Computed values

When a trivalent carbon defect bonded to three silicon atoms near the interface of SiO2 on the polar faces of 4H-SiC (0.8 Å into the 4H-SiC from interface 2, the C face, (000-1), of 4H-SiC against SiO2, total charge 0, reaction: C-H → bare C + H on a nearby anion) is calculated with RPBE + transition-state theory with a kT/h prefactor (remark: one path at one site in one model; the same calculation in HSE06 missed its lab check), the log10(kf/s⁻¹) with zero-point energy correction at 125 °C is -21.5, the log10(kf/s⁻¹) with zero-point energy correction at 400 °C is -7.2, the zero-point-corrected log10 of the reverse reaction rate in s⁻¹ at 125 °C is 7.3 and the zero-point-corrected log10 of the reverse reaction rate in s⁻¹ at 400 °C is 9.8.

When missing O atom near the interface of amorphous SiO2 with amorphous InGaZnO4, atomistic model 2 (1.2 Å into the amorphous InGaZnO4 from interface 1, total charge 0, reaction: the O vacancy + H2 → 2 H on its cations) is calculated with HSE06 + transition-state theory with a kT/h prefactor (remark: one path at one site in one model; an end point may not be fully relaxed; not checked against measurements), the log10(kf/s⁻¹) with zero-point energy correction at 125 °C is -0.2 and the log10(kf/s⁻¹) with zero-point energy correction at 400 °C is 5.4.

We ran HSE06 + transition-state theory with a kT/h prefactor on an Al DB with three N back bonds near the Si3N4/Al0.25Ga0.75N interfaces on the polar faces (0.7 Å into the Al0.25Ga0.75N from interface 1, the metal face, (0001), of Al0.25Ga0.75N against Si3N4, total charge 0, reaction: among the atoms of Al-H + HF, a step that breaks Al-H and N-H and forms H-H) (remark: one path at one site in one model; a more direct path may be much lower; not checked against measurements) and found that its log10(kf/s⁻¹) with zero-point energy correction at 125 °C is 10.1, its log10(kf/s⁻¹) with zero-point energy correction at 400 °C is 11.5, its zero-point-corrected log10 of the reverse reaction rate in s⁻¹ at 125 °C is 7.0 and its zero-point-corrected log10 of the reverse reaction rate in s⁻¹ at 400 °C is 9.6.

When a dangling bond on a Si atom with two Si-Ge bonds and one Si-O bond near the interface of a HfO2/SiO2 gate stack on Si0.75Ge0.25(001) pseudomorphically strained to Si (0.4 Å into the Si0.75Ge0.25 from interface 4, the lower (001) face of Si0.75Ge0.25 against SiO2, total charge 0, reaction: among the atoms of Si• + H2S, a step that breaks Hf-S and forms Si-S and Hf-H) is calculated with LC-ωPBE + transition-state theory with a kT/h prefactor (remark: one path at one site in one model; a more direct path may be much lower; not checked against measurements), the log10(kf/s⁻¹) with zero-point energy correction at 125 °C is 2.2, the log10(kf/s⁻¹) with zero-point energy correction at 400 °C is 6.8, the zero-point-corrected log10 of the reverse reaction rate in s⁻¹ at 125 °C is 8.3 and the zero-point-corrected log10 of the reverse reaction rate in s⁻¹ at 400 °C is 10.4.

We ran r2SCAN + transition-state theory with a kT/h prefactor on a Si DB with three O nearest neighbours near the Si(001)/SiO2 interface (model #3) (3.6 Å into the amorphous SiO2 from interface 2, total charge 0, reaction: Si• + HF → Si-F + H) (remark: one path at one site in one model; the released atom ends up bonded, not free; not checked against measurements) and found that its log10(kf/s⁻¹) with zero-point energy correction at 125 °C is 2.4 and its log10(kf/s⁻¹) with zero-point energy correction at 400 °C is 6.9.